LaS(100) deposited on InGaP2(100) [zincblende (110)] by r2SCAN+rVV10 with HSE06 band edges (remark: this method failed a lab check: a barrier's change between two metals on one substrate) → electron barrier 0.812 eV, hole barrier 0.968 eV
a-Hf0.6Ta0.4O1.6N0.4 on a GaN substrate by r2SCAN with hybrid band edges (remark: a learned potential made the glass; this method failed a lab check: barrier for electrons) → electron barrier 1.01 eV
WC(10-10) deposited on t-ZrO2(001) by r2SCAN+rVV10 with HSE06 band edges (remark: this method failed a lab check: a barrier's change between two metals on one substrate) → electron barrier 1.85 eV, hole barrier 3.84 eV
ZrSiSe–1L-MoTe2 interface by r2SCAN+rVV10 with HSE06 band edges (remark: this method failed a lab check: a barrier's change between two contacts, against spectra) → electron barrier 1.14 eV, hole barrier 0.231 eV
Im-3m Nb(110) on F-43m SiC(110) by r2SCAN+rVV10 with HSE06 band edges (remark: this method failed a lab check: a barrier's change between two metals on one substrate) → electron barrier 0.551 eV, hole barrier 1.67 eV
TiRu(110) deposited on CaTiO3(001), coincidence cell 2 by r2SCAN+rVV10 with HSE06 band edges (remark: this method failed a lab check: a barrier's change between two metals on one substrate) → electron barrier 0.232 eV, hole barrier 3.69 eV
P63/mmc Re(0001) on Pnna BiNbO4(010) by r2SCAN+rVV10 with HSE06 band edges (remark: this method failed a lab check: a barrier's change between two metals on one substrate) → electron barrier 1.34 eV, hole barrier 2.80 eV
Al(100) deposited on TlInTe2(211), coincidence cell 4 by r2SCAN+rVV10 with HSE06 band edges (remark: this method failed a lab check: a barrier's change between two metals on one substrate) → electron barrier 0.309 eV, hole barrier 0.603 eV
Mg(0001) deposited on SrSi6N8(010) by r2SCAN+rVV10 with HSE06 band edges (remark: this method failed a lab check: a barrier's change between two metals on one substrate) → electron barrier 2.06 eV, hole barrier 2.38 eV
Nb3Ge(111) deposited on InN(0001)A by r2SCAN+rVV10 with HSE06 band edges (remark: this method failed a lab check: a barrier's change between two metals on one substrate) → electron barrier -0.811 eV, hole barrier 1.50 eV
Co(0001)–TiO2-terminated BaTiO3(001) interface by r2SCAN+rVV10 with HSE06 band edges → electron barrier 0.176 eV
Im-3m Fe(111) on R-3m MgAl2Se4(0001) by r2SCAN+rVV10 with HSE06 band edges (remark: this method failed a lab check: a barrier's change between two metals on one substrate) → electron barrier 0.165 eV, hole barrier 1.79 eV